First-principles data

When Cr3BO6 [Pnma] is calculated with r²SCAN+U, the highest mode slope is 5.8 cm-1/GPa, the highest mode Gruneisen parameter is 1.25, the least Gruneisen parameter of modes from 50 cm-1 is 0.0 and the bulk modulus is 219 GPa.